Computed values

MoF₆ adsorbed on aminated monoclinic HfO₂ (001) with surface densities of 3.8 bridging NH₂ and 3.8 bridging OH per nm², not dissociated, surface concentration 0.95E14 cm-2 / RPA+rSE@PBEsol//r2SCAN+rVV10 (remark: not checked against measurements; the surface is metastable, as it has a lower form; at best metastable, as a reacted form is lower in r2SCAN+rVV10) / adsorption energy (negative if bound) -1.27 eV
α-cristobalite SiO2(101) with 4.9 single silanols per nm², etch step (*O)SiF3 + HCOOH(g) → *OH + SiF3(OCHO)(g) (HCOOH breaking the last Si-O back bond; once the site has reacted with 2 HF), 1.63 nm² cell / RPBE//r2SCAN+rVV10 (remark: r2SCAN+rVV10 missed its lab check on barriers; a higher saddle may lie on the way; the saddle covers only a later part of the step; the saddle covers only part of the step; the saddle may be that of another motion) / activation energy of the reverse reaction starting from the adsorbed products 0.95 eV
reaction Ru(Me-amd)2(CO)2* → Ru(Me-amd)2(CO)* + CO* on Ru(0001) precovered with 7.5 O per nm², 1.59 nm² cell, Me-amd: N,N'-dimethylacetamidinate / RPBE//rev-vdW-DF2 (remark: the barrier may be far too high, as the path may not begin at the reactant's lowest pose; the clean surface was searched harder than the layer) / ETS(covered) − ETS(clean), both relative to the gas phase 2.08 eV
copper [Fm3̄m], Ag_Cu + B_i defect complex, 108-site supercell, pair separation 2.14 Å, 4 common host neighbors, B coordinated by 5 Cu / r2SCAN meta-GGA / excess relaxation volume of the pair over the two separated defects combined 0.3 Å3 / greatest distance moved by a host atom 0.32 Å / Bader charge on Ag -0.12 e / nearest Ag–Cu separation 2.55 Å / distance of the silver atom from its nominal lattice position 0.13 Å / Bader charge on B -0.18 e
wurtzite gallium nitride, indium–calcium complex (InGa–CaGa), charge 0, spin 1/2, about C1 symmetry, nucleus: Ga with 4 N at 1.93 to 1.95 Å, 4.66 Å from the atom with the most spin / PBEsol on HSE06 geometries / CQ(⁶⁹Ga) -4.02 MHz / local spin population from Voronoi analysis 0.003 electrons
silylation channel of the gas-phase NbBr₅ + SiH₂Cl₂ reaction leading to Nb(SiHCl₂)Br₄ + HBr / ωB97M-V//ωB97X-D3(BJ) (remark: not checked against measurements) / enthalpic barrier at 298 K from infinitely separated reactants along the singlet reaction path 119.2 kJ/mol
H-covered Si(001)-2×1, band of the Si-B stretch of BH2 bonded to two Si (mixed with the wag of BH2 bonded to two Si; the higher in wavenumber of 2 such; one mode per cell) at the reacting site after the step BH3(g) + H* → BH2* + H2(g) (at a surface Si atom), 2.4 nm² cell / rev-vdW-DF2 (remark: other bonds also changed, which the equation doesn't show; the product may have lower forms) / average length of the stretching bonds 1.937 Å
vacancy-compensated Nd-doped ZrO₂ (monoclinic, P21/c) with 6.25% Nd on cation sites and 1.56% vacancies on O sites, in-plane lattice fixed to the polar phase's (001) plane at -2% biaxial strain, most stable orientation of this phase, one Zr₃₀Nd₂O₆₃ special quasirandom structure / r2SCAN+rVV10 / crystal density 6.082 g/cc / effective polar phonon frequency 354 cm^-1
B_Si + H near the SiO₂/Si(001) interface (model 2), at a depth of 8.0 Å in the Si from interface 1 / HSE06 hybrid DFT (remark: one site in one model; one charge is only metastable; this method missed its lab check) / E(0/-1) − EV, with EV of Si 1.35 eV